DFT-r2SCAN gives monoclinic rubidium molybdate a principal EFG component Vzz at the Mo site of -2.64 ×10²¹ V/m², an EFG asymmetry parameter η at the Mo site of 0.56, an unsigned quadrupole coupling constant (QCC) of Mo of 1.41 MHz and a highest zero-field quadrupole resonance frequency of the Mo nuclei of 0.400 MHz.